Calculated properties

Formula & Space group & System & Theory & Remark & Result \\
\hline
H-covered W(110) at a coverage of 14.2 H atoms/nm², starting from the clean surface & - & reaction H(g) → H(surface), simulation cell with a 0.85 nm² cross-section parallel to the surface & rev-vdW-DF2//r2SCAN+rVV10 & r2SCAN+rVV10 missed its lab check & mean reaction energy (from zero up to this coverage) -3.14 eV \\
AlN (aluminum nitride) & - & $\mathrm{H_{i}}$–$\mathrm{v_{N}}$ complex, charge 0, Cs symmetry, atom: the defect's H, with 2 Al as neighbours & r²SCAN & - & single-atom (Einstein) wavenumber (stiffest axis, with all other atoms held) 2194 cm-1; single-atom (Einstein) wavenumber (middle axis, with all other atoms held) 1090 cm-1; single-atom (Einstein) wavenumber (softest axis, with all other atoms held) 1005 cm-1 \\
near-interface Ge_In plus H in an a-HfO$_2$/a-In$_2$O$_3$ stack & - & 3.1 angstroms inside the In$_2$O$_3$ (amorphous) from interface 1 & r²SCAN & one site in one model; includes a wider rearrangement of the stack; not checked against measurements & passivation reaction energy (negative if exothermic) exchanging atoms with H2 molecules (Fermi level at mid-gap of amorphous In2O3) -1.91 eV \\
aqueous [Bi(C5H7O2)(H2O)6]²⁺ & - & square antiprismatic, singlet, ligand bound by 2 carbonyl O; ligand, in any protonation state: acetylacetonate & B3LYP-D4/C-PCM with 12 explicit outer waters & - & mean bond length from Bi to the ligand's carbonyl O 2.358 Å; mean bond length from Bi to water 2.596 Å; number of hydrogen bonds donated to the outer waters 11; number of hydrogen bonds accepted from the outer waters 6 \\
AbA-BcB-CaC-AbA stacked 4-layer MoSe$_2$ & - & stacking order: bottom → top, anions: uppercase, doping: symmetric dual gate, carrier temperature: 300 K, geometry: fixed & rev-vdW-DF2 with spin-orbit coupling & not checked against measurements & share of the carriers on layer 1 from the bottom with 0.3×10¹³ electrons per cm² 0.30; share of the carriers on layer 2 from the bottom with 0.3×10¹³ electrons per cm² 0.41; share of the carriers on layer 3 from the bottom with 0.3×10¹³ electrons per cm² 0.23; share of the carriers on layer 4 from the bottom with 0.3×10¹³ electrons per cm² 0.06; share of the carriers on layer 1 from the bottom with 1×10¹³ electrons per cm² 0.29; share of the carriers on layer 2 from the bottom with 1×10¹³ electrons per cm² 0.38 \\
amorphous InGaZnO4 & - & In atom (with a share of the trapped electrons; neighbours O at 2.15, 2.20 and 2.22 Å; nearest metal In at 2.85 Å; 2.95 Å from the defect) at interstitial H (charge -1; as a hydroxyl; nearest metals Ga at 2.7 Å, In at 2.8 Å, In at 2.8 Å, Zn at 2.9 Å and In at 2.9 Å) & r²SCAN & such values missed their lab check, which had only other elements; a learned potential made the glass; it may ionize in a larger cell; metals trap two of the electrons, and in HSE06 such forms are almost never as stable as charge +1 & quadrupole coupling C_Q of ¹¹⁵In -288 MHz; field-gradient asymmetry η 0.58 \\
H-terminated Si(111) & - & neutral Bi atom on Si's site, cell cross-section 1.15 nm² parallel to the surface & rev-vdW-DF2//r2SCAN+rVV10 & r2SCAN+rVV10 missed its lab check & segregation energy from the eighth atomic layer to the top atomic layer (negative if favourable) 0.48 eV; segregation energy from the eighth atomic layer to the second atomic layer (negative if favourable) 0.09 eV; segregation energy from the eighth atomic layer to the third atomic layer (negative if favourable) -0.02 eV; segregation energy from the eighth atomic layer to the fourth atomic layer (negative if favourable) 0.00 eV; segregation energy from the eighth atomic layer to the top atomic layer, with that site's H gone to the gas as ½ H2 (negative if favourable) -1.40 eV \\
fragmentation of an isolated SiCl$_2$(OH)$_2$ molecule into SiCl$_2$(OH)⁻ and OH upon electron attachment & - & - & B2GP-PLYP-D3(BJ)//ωB97X-D3(BJ) & not checked against measurements & thermochemical threshold energy at 0 K 3.11 eV \\
reaction (Cp)* → cyclo[CCHCHCHCH]* + H* on Si-terminated CoSi2(111) precovered with 16.1 Si per nm² & - & 1.12 nm² of surface per periodic cell & RPBE//rev-vdW-DF2 & the barrier may be too high, as the path starts above the reactants' lowest state & activation barrier from the adsorbed reactant 1.38 eV; reverse activation barrier from the separately adsorbed products 1.15 eV; energy of the transition state less that on the clean surface, both relative to the gas 0.36 eV \\
bare (0001)-oriented Ru & - & band of the torsion of CH3 bonded to N (mixed with the skeletal bend at N bonded to two C, Hf and Ru; rock of CH3 bonded to N; the higher in wavenumber of 2 such; one mode per cell) at the reacting site after the step Hf(NMe2)4 → Hf(NMe2)3* + NMe2*, cell covering 1.0 square nanometres & rev-vdW-DF2 & such values missed their lab check in r2SCAN+rVV10; the product may have lower forms & harmonic wavenumber 425 cm-1 \\
gas-phase reaction B(CH2Ph)Cl2 → BCl2 + CH2Ph & - & - & ωB97M-V//PBE0-D3(BJ) & not checked against measurements & bond dissociation enthalpy at 298 K 392.4 kJ/mol; Gibbs energy of reaction at 298 K and 1 bar 338 kJ/mol; Gibbs energy of reaction at 500 K and 1 bar 299 kJ/mol; Gibbs energy of reaction at 700 K and 1 bar 259 kJ/mol \\
polar orthorhombic (Pca21) Hf0.5Zr0.5O2 with Sb on 12.5% of the cation sites and compensating vacancies on 3.12% of the O sites & - & stress-free, one quasi-random Hf14Zr14Sb4O62 cell, uniform polarization reversal with the polar and spacer layers swapping roles & GGA-PBEsol & not checked against measurements & switching barrier 39.5 meV per formula unit; energy of the reversed state relative to the start, with the dopants left in place 29.6 meV per formula unit; spontaneous polarization (half the charge switched along c) 40.8 μC/cm² \\
4H-SiC & P6$_3$mc, #186 & $\mathrm{H_{i}}$–$\mathrm{P_{Si}}$ complex, 4H polytype, charge +1, spin 1/2, on the hexagonal site of Si, about C3v symmetry, nucleus: P with 1 H at 1.75 Å and 3 C at 1.77 Å, part of the defect and with the most spin & PBEsol on HSE06 geometries & this charge is never the stable one & net spin on the atom (in its Voronoi cell) 0.347 electrons \\
the reaction SiH3OH* → SiH2OH* + H* on Si-terminated Mo3Si(110) & - & - & harmonic transition-state theory on rev-vdW-DF2 & this method missed its lab check on barriers; no saddle was found on the path & log10 of the forward rate constant in s⁻¹ (200 °C) 11.4; log10 of the forward rate constant in s⁻¹ (300 °C) 11.8; log10 of the forward rate constant in s⁻¹ (400 °C) 12.1; log10 of the backward rate constant in s⁻¹ (300 °C, per site at unit coverages) 13.1; log10 of the reaction probability per collision from the gas (300 °C) 0.0 \\
BH$_2$Cl* → BHCl* + H* on Co(0001) & - & - & harmonic transition-state theory on rev-vdW-DF2 & this method missed its lab check on barriers & log10 of the forward rate constant in s⁻¹ (200 °C) 11.6; log10 of the forward rate constant in s⁻¹ (300 °C) 12.0; log10 of the forward rate constant in s⁻¹ (400 °C) 12.3; log10 of the backward rate constant in s⁻¹ (300 °C, per site at unit coverages) 10.2; log10 of the reaction probability per collision from the gas (300 °C) 0.0 \\
aqueous reaction SiF$_3$-N(SiH$_3$)$_2$ + HF$_2$⁻ (Si–N scission, SiN_x cluster model) & - & 3 additional explicit water molecules, 1 M etchant, associative mechanism & LC-ωPBE-D3(BJ)/SMD//B3LYP-D4 & this method missed its lab check; in ωB97M-V/SMD it lies below a neighboring minimum, so is no barrier from that side & Gibbs energy of the first transition state relative to the separated reactants (Si-F forms and H transfer, 25 °C) 30.8 kJ/mol \\